Calculated properties

- MnS (manganese sulfide) (P6$_3$/mmc), uniaxial [11$\bar{2}$0] strain of -2.4%, laterally clamped: DFT (PBE) mean nearest-neighbour distance 2.496 Å, shortest S–neighbor distance in the first coordination shell 2.496 Å, maximum distance from S to its first-shell neighbors 2.522 Å
- RuNb$_3$O$_8$ (ruthenium niobium oxide) (Immm), in the unit cell of HfNb$_3$O$_8$: r2SCAN meta-GGA mean nearest-neighbour distance 2.028 Å, average Ru-site bond length (6 nearest neighbors) 2.107 Å
- CdHgS$_2$ (cadmium mercury sulfide) (P3m1), (10$\bar{1}$0) biaxial strain, ε$_∥$ = +2.4%, ε$_⊥$ = 0: DFT (PBEsol) mean nearest-neighbour distance 2.571 Å, shortest Hg–neighbor distance in the first coordination shell 2.580 Å, maximum distance from Hg to its first-shell neighbors 2.596 Å
- Sn$_5$SSe$_2$Te$_2$ (Cm), in the unit cell of Ge$_5$SSe$_2$Te$_2$: DFT (PBEsol) mean nearest-neighbour distance 2.825 Å, mean radius of the first coordination shell around the tin site 2.857 Å